Calculated properties

Calculations on an Al3Cu2CoZrHf2(110) slab [No. 38] (7.5 Å film) with r2SCAN yield a calculated band gap of 0.00 eV.